revPBE+D3 gives CeRu4P12 (Im-3) a magnetic moment per atom of 0.0 μ_B/atom.